First-principles data

crystal, space group, theory, lowest ω_opt(Γ) (< 0 if imaginary) [cm⁻¹]
Lu2RuAgC, P4/mmm, PBEsol, 62.57